## corundum-type Nb2Mg4O9
HSE06 results
calculated band gap E_g: 5.38 eV

## Au8Ag3 (C2/m), +3% biaxial strain in the (001) plane, other dimensions held
r²SCAN results
calculated band gap E_g: 0.00 eV